DFT results

1. BaGdAuSe3 (space group Cmcm): r2SCAN+rVV10 electron mass (along a) 0.61 m_e, electron mass (along c) 1.6 m_e, electron mass (along b) 2.1 m_e
2. C20H20MnN2O8 (space group P-1): r2SCAN+rVV10 volume 9 Å³ per atom